First-principles data

r2SCAN run on Gd16Si8O37 (P1, triclinic) (remark: the magnetic order is undecided) finished: magnetization M = 0.23 Bohr magnetons per atom
PBEsol run on USi3 (Pm-3m, cubic) finished: magnetization M = 0.00 Bohr magnetons per atom
r2SCAN run on YZr5GeN2Te (Pmmn) finished: magnetization M = 0.00 Bohr magnetons per atom
B3LYP run on Sr15Cu32ScO31N (Pmm2, orthorhombic) finished: magnetization M = 0.00 Bohr magnetons per atom
r2SCAN+rVV10 run on NaLi11Cu5AuSn6 (P3m1, trigonal) finished: magnetization M = 0.00 Bohr magnetons per atom
r2SCAN run on Ti2V3Tc4 (P-3m1, trigonal) finished: magnetization M = 0.00 Bohr magnetons per atom
r2SCAN run on Lu3AlC3 (Pnma) finished: magnetization M = 0.00 Bohr magnetons per atom
r2SCAN+rVV10 run on KAgSe (P4/nmm, tetragonal) finished: magnetization M = 0.00 Bohr magnetons per atom